Formula; Space group; Case; Method; Remark; Surface formation energy [J/m^2]
MgHfO2; P63/mmc; (0001) surface; DFT (PBEsol); may be polar; 1.89
cubic SiCF8; P-43m, No. 215; (111)-oriented surface; r2SCAN+rVV10; -; 0.09